DFT results

K₆InTe₄Cl in P6₃mc by r2SCAN+rVV10 -> calculated electronic band gap 2.53 eV
Cs₂VF₆ in Immm by DFT-HSE06 -> calculated electronic band gap 3.33 eV
U₂H₂Br₃Cl in P3m1 by DFT-HSE06 -> calculated electronic band gap 2.31 eV
Cs2KTl2Br7 in I4/mmm by DFT-HSE06 -> calculated electronic band gap 0.00 eV